First-principles data

At the r²SCAN+rVV10 level, hexagonal GeS (P63mc) shows a bulk modulus of 26 GPa. When GeS (alpha-SnS type, Pnma) is measured, the bulk modulus is 40.7 GPa. At the r²SCAN+rVV10 level, monoclinic Ga3AsTe2Se (Cm) shows a bulk modulus of 42 GPa. According to r²SCAN, trigonal YCu2InO4 (P-3m1) has a bulk modulus of 132 GPa. At the r²SCAN level, orthorhombic La2InSi (Amm2) shows a bulk modulus of 59 GPa.